Calculated properties

When TaC (Fm-3m) is measured, the work function is 3.8 eV.
Task: estimate the DFT (LDA) result for the (110) surface of TaC (F$\bar{4}$3m, No. 216) (11.8 Å film).
Answer: WF 4.41 eV

Q: What does HSE06@PBE give for a film, in (010) orientation, of Al$_2$InP$_3$ (about 12 Å thick ({110} on the underlying cubic axes), with Sb for the outermost P)?
A: The calculated E$_g$^dir is 1.444 eV.

Task: estimate the DFT (LDA) result for the (110) surface of chalcopyrite MgSiP$_2$ (I$\bar{4}$2d, No. 122) (16.2 Å film).
Answer: E$_{vac}$ − E$_{VBM}$ 5.68 eV

Q: What does AM05 give for rhombohedral TiAlO3 (R3c)?
A: The net magnetic moment μ is 0.20 μ_B/atom.

Task: estimate the DFT-r2SCAN result for the (11$\bar{2}$0) surface of NbTiZrN$_3$ (P3m1, No. 156) (7.7 Å film).
Answer: WF 3.04 eV

Q: What does DFT-PBEsol give for Sc4GaN5 (R-3m)?
A: The cell length a is 3.143 angstrom and the c-axis length is 37.99 angstrom.

Q: What does SCAN give for an ultrathin sheet of AgSbBr$_4$ (P2/m, No. 10) (3 layers)?
A: The E$_{vac}$ − E$_{VBM}$ is 6.31 eV.

Task: estimate the DFT-PBE result for B2 ZnAu (Pm$\bar{3}$m, No. 221).
Answer: N(E) within ~0.4 eV of E$_F$ 0.241 states/eV per atom, orientationally averaged unscreened plasma frequency 9.305 eV and directionally averaged resistivity–mean free path product 8.443 10⁻¹⁶ Ω m²